Computed values

When the reaction of adsorbed cyclo[CCCH2CH2CCCH2CH2] with adsorbed O to adsorbed cyclo[CCCH2CH2CCCH2CH] and OH on Ir(100) is calculated with rev-vdW-DF2, the C-H distance in the transition state (breaking bond) is 1.49 Å, the H-O distance in the transition state (forming bond) is 1.15 Å, the magnitude of the transition state's imaginary frequency (rigid slab) is 1186 cm-1, the net Bader charge on the adsorbate in the transition state is -1.18 e and the zero-point correction to the forward barrier is -0.19 eV.